{"formula": "FeNi7", "sg": "Fm-3m", "xc": "DFT (r2SCAN)", "net moment [μB/atom]": 1.00}
{"formula": "Ba3Sc(CO3)F7", "sg": "Cmcm", "xc": "hybrid DFT (HSE06)", "net moment [μB/atom]": 0.00}
{"formula": "Ga5As3Te3", "sg": "Cm", "xc": "r2SCAN+rVV10", "net moment [μB/atom]": 0.00}
{"formula": "Ba15SrCu32O32 (barium strontium copper oxide)", "sg": "I-4m2", "xc": "hybrid DFT (HSE06)", "net moment [μB/atom]": 0.00}
{"formula": "ZnPt(CN)4", "sg": "P4_2/mcm", "xc": "r2SCAN+rVV10", "net moment [μB/atom]": 0.00}
{"formula": "V2Cr2C3", "sg": "Cmcm", "xc": "DFT (r2SCAN)", "net moment [μB/atom]": 0.00}
{"formula": "Zr5Sb3 (zirconium antimonide)", "sg": "P6_3/mcm", "xc": "DFT (r2SCAN)", "remark": "the magnetic order is undecided", "net moment [μB/atom]": 0.17}
{"formula": "pyrochlore Bi2Pt2O7", "xc": "hybrid DFT (HSE06)", "net moment [μB/atom]": 0.00}
{"formula": "BiTa2O6F", "sg": "Imma", "xc": "r2SCAN+rVV10", "net moment [μB/atom]": 0.00}
{"formula": "Ag7CuCd4Si4S16", "sg": "I-4", "xc": "r2SCANh", "net moment [μB/atom]": 0.00}
{"formula": "RbNi2In9 intermetallic", "sg": "P6/mmm", "xc": "r2SCAN+rVV10", "net moment [μB/atom]": 0.00}
{"formula": "TiTaSe (titanium tantalum selenide)", "sg": "P4/nmm", "xc": "r2SCAN+D4", "net moment [μB/atom]": 0.00}
{"formula": "Sr2PdZn intermetallic", "sg": "R3m", "xc": "DFT (r2SCAN)", "net moment [μB/atom]": 0.00}
{"formula": "SrAl2Si2O8", "sg": "C2/c", "xc": "DFT (r2SCAN)", "net moment [μB/atom]": 0.00}
{"formula": "TmCuGa", "sg": "Pnma", "xc": "DFT (r2SCAN)", "remark": "4f moments left out", "net moment [μB/atom]": 0.00}
{"formula": "LaRhPdGe2 (lanthanum rhodium palladium germanide)", "sg": "P4/nmm", "xc": "DFT (r2SCAN)", "net moment [μB/atom]": 0.00}
{"formula": "tetragonal W5Si3", "xc": "DFT (LDA)", "net moment [μB/atom]": 0.00}
{"formula": "Mg2GaPN4", "sg": "Pmn2_1", "xc": "DFT (r2SCAN)", "net moment [μB/atom]": 0.00}
{"formula": "Cd24Zn7VO32 (cadmium zinc vanadium oxide)", "sg": "Cm", "xc": "DFT (r2SCAN)", "net moment [μB/atom]": 0.02}
{"formula": "Sr2NbMoO6", "sg": "C2/m", "xc": "r2SCAN+U", "net moment [μB/atom]": 0.00}
{"formula": "Ni4B3 (nickel boride)", "sg": "C2/c", "xc": "DFT (r2SCAN)", "net moment [μB/atom]": 0.00}
{"formula": "Sc7TiB16 (scandium titanium boride)", "sg": "P6/mmm", "xc": "DFT (r2SCAN)", "net moment [μB/atom]": 0.00}
{"formula": "inverse spinel NiFe2O4", "sg": "P4_122", "xc": "r2SCAN+rVV10", "net moment [μB/atom]": 0.29, "experiment": "NiFe2O4 (spinel, Fd-3m): saturation moment per atom 0.329 μB (low temperature)"}
{"formula": "Cs2Hg2NiBr8 (cesium mercury nickel bromide)", "sg": "C2/m", "xc": "r2SCAN+rVV10", "net moment [μB/atom]": 0.00}
{"formula": "Ni4Ga3Ge (nickel gallium germanide)", "sg": "R3", "xc": "DFT (PBEsol)", "net moment [μB/atom]": 0.00}
{"formula": "CaPd2Ge2 (calcium palladium germanide)", "sg": "I4/mmm", "xc": "DFT (r2SCAN)", "net moment [μB/atom]": 0.00}
{"formula": "CrB-type LaGa", "sg": "Cmcm", "xc": "DFT (r2SCAN)", "net moment [μB/atom]": 0.04}
{"formula": "K3NaW2O8 (potassium sodium tungsten oxide)", "sg": "C2/c", "xc": "DFT (r2SCAN)", "net moment [μB/atom]": 0.00}
{"formula": "ZrFeSi2 (zirconium iron silicide)", "sg": "Cmce", "xc": "DFT (r2SCAN)", "net moment [μB/atom]": 0.01}
{"formula": "Hf3Se2 (hafnium selenide)", "sg": "P6_3/mmc", "xc": "DFT (r2SCAN)", "net moment [μB/atom]": 0.00}
{"formula": "Sc2O2S", "sg": "P63/mmc", "xc": "hybrid DFT (HSE06)", "net moment [μB/atom]": 0.00}
{"formula": "Lu16Cu15NiO48 (lutetium copper nickel oxide)", "sg": "P-1", "xc": "r2SCAN+U", "remark": "the magnetic order is undecided", "net moment [μB/atom]": 0.01}